First-principles data

compound; symmetry; case; functional; remark; WF [eV]
Rh2NiZn3; P-3m1; (10-10) surface, 3.6 Å film; r2SCAN+rVV10; -; 4.7
PdGa; P213; (001) surface, 9.8 Å film; r2SCAN+D3(BJ)-ATM; -; 4.5
In2Po5; -; zinc dopant on an indium site in a sheet, substitution level 1/10; DFT (r2SCAN); -; 5.0
Ba5Ca(010) surface; Amm2; 8.5 Å thick; DFT (r2SCAN); doubtful: the cells may differ in a second way, such as a distortion that only some of them made, so their differences needn't come from the stated change; 2.4
Co2NiPt6(010) surface; Fmmm; 16.8 Å thick; BEEF-vdW; -; 5.6
Au8Pd2Y(100) surface; C2/m; 21.6 Å thick; DFT (r2SCAN); -; 4.7
NiSi3Sr(100) surface; I4mm; 8.3 Å thick; MGGAC; -; 3.8
Ca2InPd(110) surface; P4/mmm; 5.0 Å thick; DFT (LDA); -; 3.2